DFT results

- low-density non-crystalline InGaZnO4 (mass density 5.24 g/cm³), O atom (neighbours Ga at 1.80 Å (which has 4 O), Zn at 1.92 Å (4 O), Zn at 1.94 Å (2 O); 2.68 Å from the defect) at an O vacancy (charge 0; the missing O was bonded to 1 Ga and 2 Zn; nearest metals Zn at 1.4 Å, Zn at 1.6 Å, Ga at 1.6 Å, Zn at 3.5 Å and Ga at 3.6 Å): LAK on r2SCAN geometries (remark: such values missed their lab check; a learned potential made the glass) C_Q(¹⁷O) 4.77 MHz, asymmetry parameter η of the electric field gradient tensor 0.80